Within r2SCAN meta-GGA, Ti2SnO (P63/mmc) is found to have a mass that the first step takes up as Al of 2.3 %.

Within r2SCAN meta-GGA, rhombohedral ZrB3 (zirconium boride) (R-3m, No. 166) is found to have a mass that the first step takes up as Al of 4.4 %.

Within r2SCAN meta-GGA, rhombohedral Sc2NbWC3H (R3m, No. 160) (species: Al, start: crystal) is found to have a mass that the first step takes up as Al of 2.7 %.

orthorhombic Nb2SiS (Pmm2, No. 25) was studied in r2SCAN meta-GGA, where its mass that the first step takes up as Al equals 2.2 %.